Within r²SCAN, a neutral vacancy on the Ir sublattice (V_Ir) in Ir1 Nb8 in Fmmm, #69 (in the niobium-rich limit, using a cell of 36 atoms) is found to have a defect formation enthalpy ΔH_f of 3.22 eV.